DFT results

tetragonal Fe2Rh4GaAl (space group P4/mmm) by DFT-r2SCAN -> bare intraband plasma frequency ħω_p 4.36 eV, minimum Drude plasma frequency over polarization directions 4.22 eV, solar absorptivity of the opaque material 47 %, fraction of daylight transmitted by a 10-nm-thick film 16 %, mean imaginary part of the interband dielectric function from 800 to 2500 nm 15
tetragonal Na2CaUF8 (space group I-4m2) by r²SCAN+U shifted to the HSE06 gap -> direct absorption onset at α = 1 μm⁻¹ 6.70 eV, theoretical optical absorption onset relative to Eg 3.18 eV, direct absorption onset at α = 10 μm⁻¹ 6.86 eV, α_dir(589 nm) 0.00 per μm, limiting efficiency of a 0.5-micrometre-thick solar cell based on the direct absorption spectrum 0.1 %